Simulation summary

## NbSnSe₄ (No. 12), freestanding sheet, layer count 1
r²SCAN+D3(BJ) results
formation energy: -0.55 eV atom⁻¹

## ZrTa₂N(100) surface (No. 129), d_slab = 9.9 Å
HSE06 results
calculated electronic band gap: 0.00 eV

## RbCl₂F (No. 123), Liᵢ×, 32-atom simulation cell
DD-RSH-CAM results
calculated max. energy gap near EF: 4.872 eV
calculated highest occupied to lowest unoccupied eigenvalue gap: 4.872 eV
total spin moment per cell: 1 μ_B
maximum site-projected spin moment: 0.430 μ_B

## Co₅Cu (No. 187)
MEAM (force field) results
stiffness matrix element C44: 67.43 GPa
Poisson's ratio νH in the Hill approximation: 0.320
polycrystalline longitudinal sound velocity: 5.834 km s⁻¹
vt (polycrystal): 3.005 km s⁻¹
Debye temperature from elastic constants: 447.5 K

## ScMn₂Ga₄ (No. 139), La_Sc, substitution level 1/4
PBEsol results
density of states N(E) averaged over approximately EF ± 0.4 eV: 0.612 states/eV per atom
spin polarization near the Fermi level: -1.24 %
total spin moment per cell: 15.22 μ_B
maximum site-projected spin moment: 2.184 μ_B

## InAlGa₂As₂Sb₂ (No. 8)
PET-OMat-S (machine-learned potential) results
modulus of rigidity (Hill average): 27.97 GPa
isotropic Young's modulus in the Voigt–Reuss–Hill (VRH) scheme: 70.38 GPa
highest phonon frequency at q = 0 for the cell used in the calculation: 308.4 cm⁻¹
ΔE_mix vs. Cm InAl₃As₂Sb₂ and Cm InGa₃As₂Sb₂: -7.072 meV/atom
Poisson's ratio νH in the Hill approximation: 0.258
Vickers hardness (empirical model): 4.223 GPa

## cotunnite-type MnF₂(010) surface, d_slab = 10.5 Å
r2SCAN results
remark: not the ground state
ionization energy: 5.85 eV

## Mg2SiO4 (Fddd), (001) surface, 13.5 Å film
r2SCAN results
E_vac − E_CBM: 2.98 eV

## Cs₂AgCl(001) surface (No. 63), d_slab = 9.8 Å
AM05 results
remark: doubtful: it includes the strain energy of another functional's geometry
γ_surf: 0.23 J m⁻²

## Cd₄S₃Se (No. 6), Vac_Cd× (site 2 of 4), vs. pure elements, 32 atoms/cell
HSE06 results
remark: doubtful: it includes the strain energy of another functional's geometry
defect formation energy: 5.35 eV

## Cs2ZrCl4Br2 (C2/m)
r²SCAN+SOC results
hole effective mass mh* harmonically averaged over directions: 3.106 m_0

## HfZr₇N₈ (No. 187)
MGGAC results
density of states N(E) averaged over approximately EF ± 0.4 eV: 0.263 states/eV per atom

## YIr₄Ga₆, (001) slab, roughly 9 angstroms thick, using the ordered phase's crystallographic axes, outermost gallium atoms replaced by aluminum
PBEsol results
workfunction: 4.49 eV

## Cd₂SnSe₃S (No. 1)
HSE06 results
calculated electronic band gap: 1.83 eV

## CoAu₂CuSn₄ (No. 156), Cu_Au× (next to 1 Au, 1 Cu and 6 Sn), 32-atom simulation cell
r²SCAN+SOC results
density of states N(E) averaged over approximately EF ± 0.4 eV: 0.453 states/eV per atom

## anti-bixbyite Mg₃N₂, Mn_Mg, substitution level 1/24
HSE06 results
substitution energy E_sub: 0.76 eV

## PtCoGe (P3m1)
SevenNet-l3i5 (machine-learned potential) results
modulus of rigidity (Hill average): 16.11 GPa
isotropic Young's modulus in the Voigt–Reuss–Hill (VRH) scheme: 46.84 GPa
stiffness matrix element C11: 236.1 GPa
stiffness matrix element C12: 191.9 GPa
stiffness matrix element C13: 147.2 GPa
stiffness matrix element C33: 159.0 GPa

## Sr₃Cu₂In₄ (No. 12)
r2SCAN results
cell parameter a: 11.66 Å
lattice parameter b: 4.744 Å
lattice parameter c: 9.469 Å
ρ_calc: 5.752 g/cc
mean nearest-neighbour distance: 2.933 Å
angle between the a and c axes of the conventional cell: 110.6 degrees

## Pd₆SiSb₂ (No. 189)
MACE-MPA-0 (machine-learned potential) results
stiffness matrix element C44: 35.03 GPa
Poisson's ratio νH in the Hill approximation: 0.389
polycrystalline longitudinal sound velocity: 4.165 km s⁻¹
vt (polycrystal): 1.778 km s⁻¹
Debye temperature from elastic constants: 234.8 K

## Ag₄Cu(100) surface (No. 129), d_slab = 8.6 Å
HSE12 results
density of states N(E) averaged over approximately EF ± 0.2 eV: 0.241 states/eV per atom

## MgYNiCu (No. 216), Mg_Cu×, vs. pure elements, 32 atoms/cell
LDA results
remark: doubtful: it includes the strain energy of another functional's geometry
defect formation energy: 0.31 eV

## ErGa(100) surface (No. 63), d_slab = 4.3 Å
PBEsol results
workfunction: 2.62 eV

## Mg₂AlGaS₅ (No. 12)
MACE-MPA-0+D3(BJ) (machine-learned potential) results
formation energy: -1.25 eV atom⁻¹

## In₅GaP₂As₄ (No. 156), Si_Ga, substitution level 1/4
PBEsol results
remark: doubtful
total spin moment per cell: 0.155 μ_B
maximum site-projected spin moment: 0.019 μ_B

## Ga₅Al₃P₃As₅ (No. 156), Gaᵢ×, 48-atom simulation cell
PBEsol results
remark: doubtful
total spin moment per cell: 0.204 μ_B
maximum site-projected spin moment: 0.011 μ_B

## InB₄Sb₅ (No. 8), Vac_B× (site 1 of 2), vs. pure elements, 30 atoms/cell
r2SCAN results
defect formation energy: -0.34 eV

## CoPtNi3Al3 (Pm), neutral Ni vacancy (site 1 of 3), 24-atom cell, from the pure elements
optB88-vdW results
remark: doubtful: it includes the strain energy of another functional's geometry
defect formation energy: 0.72 eV

## MgCu₆O₈ (No. 225), Vac_O×, 30-atom simulation cell
r2SCAN results
average displacement of first-nearest-neighbor atoms away from the defect site: -0.061 Å
maximum host-atom displacement: 0.200 Å

## Ag2GeSeTe2 (Cm), B substituting for Ge, 1 in 6
PBEsol results
substitution energy E_sub: 0.93 eV

## H-type La₂Si₂O₇, Vac_La× (site 2 of 4), vs. pure elements, 44 atoms/cell
r2SCAN results
defect formation energy: 15.09 eV

## CaMgP (No. 139), Vac_Ca×, vs. pure elements, 30 atoms/cell
LDA results
remark: doubtful: it includes the strain energy of another functional's geometry
defect formation energy: 2.79 eV

## Al₂PAs (No. 11)
PBEsol results
electron effective mass: 0.19 m_0